Computed values

Formula; Space group; Case; Method; Remark; Result
clean InSb(110); -; "reaction Si2H6(g) → SiH3* + SiH3* (dissociative adsorption; SiH3 goes to the In atom and SiH3 to the Sb atom) at two bonded surface atoms (bare In and bare Sb), 1.80 nm² cell"; transition-state theory on RPBE//r2SCAN+rVV10; r2SCAN+rVV10 missed its lab check on barriers; "base-10 logarithm of the per-site rate (s⁻¹, per free site) of barrier crossing from the gas at 1 Torr and 300 °C -12.8; base-10 logarithm of the per-site rate (s⁻¹, per free site) of barrier crossing from the gas at 1 Torr and 400 °C -10.5; base-10 logarithm of the per-site rate (s⁻¹, per free site) of barrier crossing from the gas at 1 Torr and 500 °C -8.8"
Mo3Si; Pm-3n; Pt migration by the interstitial mechanism; RPBE on r2SCAN geometries; "not checked against measurements; a lower, disordered structure isn't counted"; "migration barrier in all three dimensions 1.37 eV; transition-state solution energy of Pt, highest saddle, vs. elemental bulk Pt 6.68 eV"
HfO2 (polar orthorhombic, No. 29) doped with Y on 6.25% of cation sites and H on 3.12% of anion sites; -; stress-free, one quasi-random Hf30Y2O62H2 cell; r2SCAN+rVV10; -; "mean static k value at fixed strain 20.8; ε_11^S (static, a = long axis) 18.4; clamped static relative permittivity along b 22.0; static dielectric constant along the polar c axis at fixed strain 21.9"
the aqueous cleavage of the Si-O bond of Si(OH)3-OH by HF; -; 4 further explicit waters, etchant at 1 mol/L, associative path; DLPNO-CCSD(T)/CBS//B3LYP-D4 plus ωB97M-V/SMD solvation; this method missed its lab check; "largest free energy barrier at 25 °C measured from the reactants or any preceding minimum 71.0 kJ mol⁻¹; per-bond log10 TST rate (rate in s⁻¹) for 1 M etchant at T = 25 °C 0.4"
Si2H6 adsorbed on the Si-precovered (13.7 nm⁻²), Co/Si-terminated (100) surface of CoSi; -; 1.17 nm² cell; rev-vdW-DF2; this method missed its lab check on clean surfaces; surface binding energy of the adsorbate, E_b (negative if bound) -0.41 eV
zinc-blende GaAs; F-43m; Ga on As's site next to O on As's site, in its lowest form at each charge; r2SCAN; -; "V_rel (q = 0) -10.1 Å3; lowest (most negative or least positive) strain derivative of the formation energy among defect orientations, (001) biaxial tension, q = 0 29 meV/%; (dE_f/dε_∥)_max over orientations, (001) biaxial strain, tension positive, q = 0 70 meV/%; lowest slope of formation energy vs. tensile strain among defect orientations, uniaxial stress along [110], charge 0 -29 meV/%; dE_f/dε for uniaxial stress ∥ [110] (ε > 0 in tension, q = 0, max. over orientations) 86 meV/%"
non-crystalline MgSiO3; -; reaction Mg-O + HCl → Mg-Cl + H-O of one molecule with one Mg-O bond, at one 1.92 Å bond picked as typical, with the attacked Mg bonded to 6 O, and the leaving O to 1 Si and 2 Mg at angles of 127° and 128° to the bond, before the molecule comes; r2SCAN+rVV10; a learned potential made the glass; "attacked-Mg Bader charge 1.71 e; net Bader charge on the departing O -1.63 e"
fluorinated bixbyite Y2O3(111) slab with 3.1 bridge-site F atoms per nm² of surface; -; "surface O atom (bonded to H and 3 Y; 0.6 Å below the adsorbate-free surface's top heavy atom) beside reacted acetylacetone (enol) (split into C5H7O2 (on Y) and H (on O)), coverage 0.52 per nm²"; HSE06 ΔSCF on r2SCAN+rVV10 geometries; "its lab check passed, but had no case like this; other products may be lower"; "O 1s core-level binding energy (CLBE, from the surface's pre-adsorption vacuum level, aligned to one measured peak) 536.42 eV; O 1s BE shift from the substrate signal 2.50 eV"
amorphous In-Ga-Zn oxide (In:Ga:Zn = 1:3:2); -; "Zn atom (bonded to 4 O; 3.70 Å from the defect) at an O vacancy holding two H (charge 0; as two H on metals; the missing O was bonded to 2 Ga and 2 Zn; nearest metals Zn at 1.9 Å, Ga at 2.0 Å, Ga at 2.1 Å, Zn at 2.4 Å and Zn at 3.4 Å)"; HSE06 on r2SCAN geometries; "such values missed their lab check; a learned potential made the glass"; ⁶⁷Zn quadrupole coupling constant (C_Q) 23.6 MHz
amorphous ternary oxide containing gallium and zinc in a mole ratio of 1 to 5; -; O atom (neighbours Zn at 1.93 Å (which has 4 O), Zn at 1.94 Å (4 O), Zn at 1.95 Å (4 O), Zn at 1.97 Å (4 O)), defect-free, quenched sample 7, 1 eV broadening, energy scale calibrated to ZnO's measured peak; LAK with a full core hole on r2SCAN geometries; "not checked against measurements; a learned potential made the glass"; height of the only peak in the O K-edge absorption cross-section 1.29 Mb
(40-43) twin boundary of TaN in its WC-type structure; -; -; r2SCAN; "not checked against measurements; a lower structure may exist"; work of separation W_sep to relaxed, clean crystal surfaces 3.69 J m-2
IrH(PF3)4* → Ir(PF3)4* + H* on Ir(111) precovered with 5.6 CO/nm²; -; 1.61 nm² cell; RPBE//rev-vdW-DF2; the barrier may be too high, as the path starts above the reactants' lowest state; TS energy vs. gas-phase reactant 3.45 eV
free-standing graphene with a Stone-Wales defect and one O atom; -; -; transition-state theory on RPBE-D3(0) on r2SCAN+rVV10 geometries; "not checked against measurements; bonds of the sheet break open; only between two bound sites, not for getting free; rough, by a factor of ten or more; no tunnelling"; "log₁₀(k/s⁻¹) for through-sheet barrier crossing from the landing site at 25 °C -28.9; log₁₀(k/s⁻¹) for through-sheet barrier crossing from the landing site at 400 °C -5.5"
clean Ru(0001) surface; -; band of the symmetric Ru-O stretch of O bonded to three Ru (one mode per cell) at the reacting site after the step OMe* → O* + CH3* (earlier: OMe is adsorbed alone), 1.0 nm² cell; r2SCAN+rVV10; the product may have lower forms; "⟨d⟩ of the stretching bonds 1.992 Å; longitudinal Cartesian force constant between the bonded atoms 9.5 eV/Å²"
β-phase Si3N4(0001) at coverages of 6.0 NH2 nm⁻² and 6.0 NH nm⁻²; -; reaction N-H* + AlH3(NEtMe2) → N-AlH2(NEtMe2)* + H2 (first ligand exchange), 1.50 nm² cell; HSE06-D3(BJ)//r2SCAN+rVV10; not checked against measurements; "E_ads before reaction (negative = bound) -0.91 eV; final-state energy with the by-product desorbed, referenced to the isolated reactants -1.10 eV; E(separated products) − E(separated reactants) at the best site found -1.17 eV; ΔE (separated reactants → adsorbed products, before desorption) -0.88 eV"
ZrSiO4; I41/amd; N on O's site next to P on Si's site, charge +1, Cs symmetry, local vibrational mode: the only one; PBEsol at r2SCAN's lattice; "its lab check passed, but had no case like this; may lie within the host's longitudinal optical band"; harmonic wavenumber 1089 cm-1
cubic titanium mononitride; Fm-3m; [11-2]-oriented open step on the titanium-terminated (111) face, unreconstructed, one layer high, from the vicinal (7 11 9) surface with terraces 13.4 Å wide, second lowest-energy edge termination in PBEsol at midway chemical potentials, whose least coordinated atom is Ti with 2 neighbours, stoichiometric; RPBE on rescaled PBEsol geometries; "the same calculation in r2SCAN+rVV10 missed its lab check; the unreconstructed terrace may be unstable against steps"; "E_step per period along the step 459 meV; formation energy per unit length of step edge 87.5 meV/Å"
Al2O3/GaN(0001) with Ga_Al near the interface; -; 4.8 Å into the amorphous Al2O3 from interface 1, the Ga face, (0001), of GaN against Al2O3, at a site bonded to 4 O; HISS; "one site in one model; the same calculation in HSE06 missed its lab check"; ε(0/-2) − E_VBM, GaN 3.94 eV
the reaction SiHCl3* → SiHCl2* + Cl* on Si-terminated tetragonal MoSi2(112) precovered with 6.5 Br per nm²; -; 1.24 nm² cell; harmonic transition-state theory on rev-vdW-DF2; "this method missed its lab check on clean surfaces' barriers; the surface itself rearranges; the layer rearranges into a lower form than its reference; the layer has a lower arrangement that the search missed; the barrier may be too high, as the path starts above the reactants' lowest state; counts from the reactant's rearranged layer; the top may be too high, as its layer is in a higher form than the reactant's"; "log10 of the forward rate constant in s⁻¹ at 200 °C -11.4; log10 of the forward rate constant in s⁻¹ at 300 °C -7.4; log10 of the forward rate constant in s⁻¹ at 400 °C -4.6"
beta-Ga2O3; C2/m; Ti on Ga's site next to interstitial O, charge +1, on the Ga site with 6 O at 1.94 to 2.07 Å and the O site with 3 Ga at 1.84 to 1.94 Å; r2SCAN; -; "q_Bader(O) for one atom 3.7 Å from the defect center -1.30 e; q_Bader(O) for one atom 3.8 Å from the defect center -1.29 e; q_Bader(Ga) for one atom 3.9 Å from the defect center 2.00 e"
interstitial C near the SiO2/4H-SiC interfaces on both polar faces (model 3); -; 3.6 Å into the 4H-SiC from interface 2, the C face, (000-1), of 4H-SiC against SiO2, bonded to 1 C + 3 Si at charge +2, bonded to 1 C + 3 Si at charge -2; TASK; "one site in one model; shallow levels aren't counted; includes a wider rearrangement of the stack; its depth differs with its charge"; "stable charge state at the VBM of 4H-SiC 2 e; stable charge q for a Fermi energy at the 4H-SiC conduction-band edge -2 e"
slab model of the monoclinic Hf0.5Zr0.5O2 (001) surface (P21/c, free-standing, 6 cation layers); -; Hf and Zr in alternate planes, 2×1 cell, bare, doped with 1 Ba for Hf and 1 O vacancy per 53 Å² cell, dopants in the second cation layer at the face with the lower vacuum level before doping; PBEsol on r2SCAN+rVV10 geometries; the same calculation in r2SCAN+rVV10 missed its lab check; segregation energy of barium relative to its mid-film position, negative means favorable -1.095 eV per Ba
alpha-germanium; -; bismuth–carbon complex (BiGe–CGe), net spin 1 μB at charge 0 and 0 μB at charge -1; DD-r2SCAN; -; "configuration-coordinate difference ΔQ between the q = 0 and q = -1 equilibrium geometries 1.80 amu^½ Å; max. atomic displacement, 0/-1 0.25 Å"
hydroxylated (001) face of anatase-phase TiO2 bearing 4.7 terminal OH groups per square nanometer; -; "surface Ti atom (bonded to 5 O, and to N of the adsorbate; 1.5 Å below the adsorbate-free surface's top heavy atom; one of 2 alike) beside the adsorbed product of the step O-H* + Zr(NMe2)4 → O-Zr(NMe2)3* + HNMe2, coverage 0.78 per nm²"; PBEsol ΔSCF on r2SCAN+rVV10 geometries; "its lab check passed, but had no case like this; the real surface's full reconstruction is left out; the product may have lower forms; less sure, as electrons probably drifted into a level that the hole pulls down; less sure for a transition metal in a compound"; Ti 2p3/2 BE shift from the substrate signal -0.33 eV